First-principles data

With PBEsol, we obtain for CoPd5 in R32, no. 155 (-3% (0001) biaxial strain) a strain normal to the (0001) plane of 2.579 %. Calculations on 9R-BaRuO3 in R-3m, no. 166 (-2% (0001) biaxial strain) with r2SCAN yield a strain normal to the (0001) plane of 1.182 %.